DFT results

r2SCAN-D4//ωB97X-D3(BJ) gives the gas-phase dissociative ionization e⁻ + GaMe3(OMe2) → GaMe3 + Me2O⁺ + 2 e⁻ (remark: not checked against measurements) a thermochemical reaction threshold ΔE(0 K) of 10.00 eV.